Simulation summary

formula & symmetry & system & functional & remark & local magnetic moment on the K atom in charge state 0, within its PAW sphere [μ_B] \\
\hline
Zn2SnO4 & P4122 & K on Sn's site & r²SCAN & the spin is unsure; this charge state isn't settled & 0.00 \\